With r2SCAN+rVV10, we obtain for SiMe3(OH) adsorbed on hydroxylated α-Al2O3(0001), with 15.3 bridging OH per nm² (0.73 intact molecules per nm²) (remark: not checked against measurements) an adsorption energy (negative if bound) of -0.94 eV.
Calculations on S substituting for Ni at the coincidence interface of NiAl(110) with bcc Ta(110) (one solute per 0.70 nm² of interface, lattice-matched at 2:3 surface cells with a 0° twist, mismatch strain of 0.1% and 0.1% taken up by Ta) with RPBE (remark: the same calculation in r2SCAN missed its lab check; an idealized interface, with no sites tried inside the Ta; the conductor would break within itself first) yield a Rice-Wang change in the work of separation per solute atom (negative if embrittling) (solute on the Ta fracture surface) of -2.54 eV.
With r2SCAN-D4//ωB97X-D3(BJ), we obtain for the CBr2⁻ + Br dissociation channel of electron attachment to an isolated CBr3 molecule (remark: not checked against measurements) a thermochemical threshold energy at 0 K of 0.38 eV.
With r2SCAN-D4//ωB97X-D3(BJ), we obtain for the reactant complex (RC) for the ligand-exchange reaction PtF6 + Al(CH3)3 → Pt(CH3)F5 + Al(CH3)2F in the gas phase (S = 1) (remark: not checked against measurements; strong spin-orbit coupling is left out) an enthalpy at 298 K relative to the separated reactants of -358.3 kJ/mol.
Calculations on heavily indium-doped 3C-SiC (F-43m, doping concentration 1.8×10²¹ cm⁻³, 3.7% Si-site substitution) (neutral dopants in a periodic supercell, undoped r2SCAN lattice parameters, without SOC) with HSE06 on r2SCAN geometries (remark: not checked against measurements; its carriers are neither clearly free nor bound; the valence band edge is ill-defined) yield a calculated mean energy of the minority-spin impurity band in the gap (above the valence band edge) of 0.47 eV, a calculated bottom of the minority-spin impurity band in the gap (above the valence band edge) of 0.11 eV, a calculated top of the minority-spin impurity band in the gap (above the valence band edge) of 0.69 eV, a filling of the minority-spin impurity band in the gap of 56 %, a share on In of the minority-spin impurity band in the gap of 16 % and a share on In's neighbors of the minority-spin impurity band in the gap of 37 %.
With optB88-vdW//rev-vdW-DF2, we obtain for the reaction HCl* → Cl* + H* on Ni/Si-terminated NiSi(111) precovered with 2.6 Si per nm² (1.16 nm² cell) (remark: the same calculation in rev-vdW-DF2 missed its lab check on clean surfaces' barriers) an activation barrier from the adsorbed reactant of 0.16 eV, a reverse activation barrier from the separately adsorbed products of 1.50 eV, an energy of the transition state relative to the gas-phase reactant of -0.14 eV and an energy of the transition state less that on the clean surface, both relative to the gas of 0.07 eV.
With DFT-r2SCAN, we obtain for an In atom (bonded to 5 O and 1 H; to 6 O without the defect; 2.24 Å from the defect) at an O vacancy holding one H (charge +1; as H on metal; the missing O was bonded to 2 In, 1 Ga and 1 Zn; nearest metals Ga at 1.8 Å, In at 2.2 Å, In at 2.6 Å, Zn at 3.6 Å and Zn at 3.7 Å) in low-density amorphous InGaZnO4 (5.53 g/cm³) (remark: not checked against measurements; a learned potential made the glass; includes a lasting rearrangement of the glass; without the cell's charged background, about 0.2 eV higher per unit of positive charge; with the core hole its sign may differ) an initial-state In 1s binding-energy shift (relative to its element's mean in the defect-free film) of 0.58 eV and an initial-state In 1s binding-energy shift (relative to the same atom without the defect) of 0.39 eV.
Calculations on an arsenic interstitial (As_i) in tetragonal PbTiO3 with DD-RSH-CAM yield a distance from the As atom to its nearest neighbour, O (charge +5) of 1.76 Å, a distance from the As atom to its nearest neighbour, O (charge +3) of 1.83 Å and a distance from the As atom to its nearest neighbour, O (charge -1) of 1.79 Å.
With r2SCAN with semicore states, we obtain for an O atom (bonded to 3 In and 1 Zn at 2.07 to 2.26 Å) in amorphous oxide of In and Zn in the atomic ratio 5:1 (pristine structure from quench run 1) (remark: such values missed their lab check; a learned potential made the glass) a quadrupole coupling C_Q of ¹⁷O of 2.86 MHz.
Calculations on gaseous dmamp (name: 1-dimethylamino-2-methyl-2-propoxyl radical) with ωB97X-D3(BJ) yield a lowest Hirshfeld spin population on one CH3 group of 0.01, a highest Hirshfeld spin population on one CH3 group of 0.04, a Hirshfeld spin population on the N atom of 0.06, a Hirshfeld spin population on the CH2 group of 0.12, a Hirshfeld spin population on the C atom that bears no H of 0.06 and a Hirshfeld spin population on the O atom of 0.68.
With DFT-PBEsol, we obtain for Y-doped wurtzite Al0.75Sc0.25N with Y on 16.7% of cation sites (film orientation (0001), -1% biaxial strain, single quasi-random Al28Sc12Y8N48 supercell, mono-domain) (remark: not checked against measurements) a piezoelectric constant e33 of 2.42 C/m², a piezoelectric constant e31 of -0.79 C/m², a piezoelectric constant e15 of -0.38 C/m² and a piezoelectric constant e31,f of a clamped film of -2.45 C/m².
With DFT-r2SCAN, we obtain for a Zn atom (bonded to 5 O at 2.00 to 2.27 Å) in amorphous In-Ga-Zn oxide (In:Ga:Zn = 2:1:1) (defect-free, quenched sample 2) (remark: such values missed their lab check; a learned potential made the glass) a quadrupole coupling C_Q of ⁶⁷Zn of -20.2 MHz and a field-gradient asymmetry η of 0.41.
Calculations on Rh3Si4 (#62) with r2SCAN+rVV10//rev-vdW-DF2 yield a harmonic enthalpy of formation at 298 K of -0.740 eV/atom.
Calculations on a freestanding [111]-oriented nanowire, 0.96 nm in diameter, of RhAl (#221) (28-atom Al14Rh14 repeat unit) with DFT-r2SCAN (remark: this method missed its lab check on elements' work functions) yield a work function of 4.61 eV.
Calculations on a C atom (bonded to O and Ru, and to 3 Ru of the surface; one of 3 alike) of intact adsorbed tricarbonyl(1,3-cyclohexadiene)ruthenium on Ru(0001), with a quarter layer of O in hcp hollows (2×2) (coverage 0.99 per nm²) with r2SCAN+rVV10 yield a bond length C-O of 1.24 Å, a bond length C-Ru of 2.00 Å, a shortest bond length C-Ru (to the surface) of 2.17 Å, a longest bond length C-Ru (to the surface) of 2.22 Å and a height above the adsorbate-free surface's top heavy atom of 0.5 Å.
With DFT-r2SCAN, we obtain for a Zn atom (neighbours O at 1.92, 1.97, 2.00 and 2.05 Å; H at 1.73 Å; nearest metal In at 2.93 Å; 1.73 Å from the defect) at interstitial H (charge 0; as H on metal; nearest metals Zn at 1.7 Å, In at 1.9 Å, In at 2.8 Å, Zn at 2.9 Å and Zn at 3.0 Å) in amorphous 3:1:2 indium-gallium-zinc oxide (remark: a learned potential made the glass; the structure isn't a minimum in HSE06; this form is never the stable one in HSE06) a net s spin on the atom (in its PAW sphere) of -0.012 electrons, a net p spin on the atom (in its PAW sphere) of -0.009 electrons and a net d spin on the atom (in its PAW sphere) of 0.086 electrons.
With optB88-vdW//rev-vdW-DF2, we obtain for the reaction CH3OH* + Br* → CH3O* + HBr* on the Mo(110) surface (remark: the same calculation in rev-vdW-DF2 missed its lab check) an activation barrier from the separately adsorbed reactants of 1.29 eV.
Calculations on an O atom (bonded to 4 In at 2.14 to 2.26 Å) in non-crystalline In2O3 (pristine structure from quench run 3) with LAK on r2SCAN geometries (remark: such values missed their lab check; a learned potential made the glass) yield a quadrupole coupling C_Q of ¹⁷O of -2.07 MHz.
With r2SCAN-D4//ωB97X-D3(BJ), we obtain for electron-impact cracking of TiHCl gas to TiCl⁺ + H + 2e⁻ (remark: not checked against measurements) a thermochemical threshold energy at 0 K of 9.86 eV.
With r2SCAN ΔSCF on r2SCAN+rVV10 geometries, we obtain for a C atom (bonded to O and 2 C; C-O 1.31 Å, C-C 1.38 to 1.49 Å) of gaseous acetylacetone (enol) (Hacac) (gas phase, single molecule) a core-level C 1s binding energy (from the vacuum level, calibrated to one measured line) of 292.87 eV, a core-level C 1s binding-energy shift (relative to C bonded to 4 H in gaseous CH4) of 2.03 eV, an initial-state part of the C 1s shift (relative to C bonded to 4 H in gaseous CH4) of 3.19 eV and a final-state (screening) part of the C 1s shift (relative to C bonded to 4 H in gaseous CH4) of -1.16 eV.
With DFT-PBEsol, we obtain for Al self-diffusion in the plane of the Σ9 (221)[1-10] symmetric tilt GB of fcc Al (remark: the same calculation in r2SCAN missed its lab check) a formation energy of the Al vacancy of 0.48 eV and a formation energy of the Al self-interstitial of 0.68 eV.
With ωB97X-D3(BJ), we obtain for gaseous OsS2⁻ (doublet, anion of: osmium disulfide) a Os-S distance (center to ligand) of 2.095 Å and a S-Os-S angle of 151 degrees.
Calculations on aluminum and fluorine co-doped monoclinic HfO2 (P21/c) with cation-site and anion-site dopant fractions of 12.5% and 6.25% respectively (fully relaxed, single Hf28Al4O60F4 SQS) with DFT-HSE06 yield a mean static permittivity (at fixed strain) of 16.9, a lowest principal static permittivity (at fixed strain) of 14.4, a middle principal static permittivity (at fixed strain) of 17.5 and a highest principal static permittivity (at fixed strain) of 18.9.
With DFT-r2SCAN, we obtain for an In atom (bonded to 5 O and 1 H; to 6 O without the defect; 2.13 Å from the defect) at an O vacancy holding one H (charge +1; as H on metal; the missing O was bonded to 3 In; nearest metals In at 2.1 Å, In at 2.3 Å, In at 2.6 Å, In at 2.9 Å and In at 3.3 Å) in amorphous 5:1:6 indium-gallium-zinc oxide (remark: such values missed their lab check, which had only other elements; a learned potential made the glass; the sign means little, as η is near 1) a quadrupole coupling C_Q of ¹¹⁵In of 290 MHz and a field-gradient asymmetry η of 0.92.
With r2SCAN+rVV10, we obtain for Zr(NEtMe)4 adsorbed on bare TiN(100) (coverage 0.56 per nm², intact) a deformation energy of the surface of 0.67 eV, a deformation energy of the adsorbate of 1.98 eV, an interaction energy of the deformed adsorbate and surface of -5.62 eV and a nonlocal dispersion term of the adsorption energy of -1.45 eV.
Calculations on an O atom (bonded to 2 In and 1 Zn; 3.85 Å from the defect) at an O vacancy (charge +2; the missing O was bonded to 2 In and 2 Zn; nearest metals In at 2.0 Å, Zn at 2.3 Å, Zn at 2.3 Å, In at 3.0 Å and Zn at 3.4 Å) in amorphous 3:1:1 indium-gallium-zinc oxide with LAK on r2SCAN geometries (remark: such values missed their lab check; a learned potential made the glass; includes a lasting rearrangement of the glass) yield a quadrupole coupling C_Q of ¹⁷O of 2.58 MHz.
Calculations on gaseous CoCl2(NCMe) (NCMe: acetonitrile) with r2SCAN-D4//PBE0-D3(BJ) yield an energy of the broken-symmetry doublet relative to the quartet of 52.4 kJ/mol.
With transition-state theory with Eckart tunneling on ωB97M-V//ωB97X-D3(BJ), we obtain for the gas-phase reaction HfCpCl3 + SiF(OH)(OSiH3)2 → Hf(OSiF(OSiH3)2)Cl3 + CpH (second reactant: a molecular model of a silanol beside a fluoride; surface modeled: silica) (remark: not checked against measurements; another of the model's groups binds in the highest saddle, which may lie too low) a log10 of the rate constant in cm³ molecule⁻¹ s⁻¹ (100 °C, high-pressure limit) of -26.1, a log10 of the rate constant in cm³ molecule⁻¹ s⁻¹ (200 °C, high-pressure limit) of -24.5, a log10 of the rate constant in cm³ molecule⁻¹ s⁻¹ (300 °C, high-pressure limit) of -23.4 and a log10 of the rate constant in cm³ molecule⁻¹ s⁻¹ (400 °C, high-pressure limit) of -22.6.
With DFT-HSE06, we obtain for an O vacancy near the interface of SiO2 on Si3N4 (2.6 Å into the amorphous SiO2 from interface 2, at a site bonded to 2 Si, Fermi level at the VBM of amorphous Si3N4, against O2 molecules) (remark: one site in one model; not checked against measurements) a formation energy (charge +1) of 4.51 eV and a formation energy (charge 0) of 4.63 eV.
With ωB97M-V//ωB97X-D3(BJ), we obtain for the gas-phase ion-pair formation e⁻ + SiH(OMe)2 → Si(OMe)2⁺ + H⁻ + e⁻ (remark: not checked against measurements) a thermochemical threshold energy at 0 K of 9.39 eV.
Calculations on a vacant Ta site in amorphous Cu50Ta50 (averaged over sites) with DFT-r2SCAN (remark: not checked against measurements; a learned potential made the glass; only 2 sites gave a value; sites were chosen for an easy hop of the host's atom) yield a formation energy (against bulk Ta) of 2.32 eV.
With HSE06 on r2SCAN+rVV10 geometries, we obtain for titanium-doped HfO2 in the polar Pca2_1 phase, Ti on 6.25% of cation sites ((111) layer under equibiaxial strain of -3%, one Hf30Ti2O64 special quasi-random cell, domain-wall-free polarization reversal through the tetragonal phase) (remark: not checked against measurements) a switching barrier of 22.5 meV per formula unit.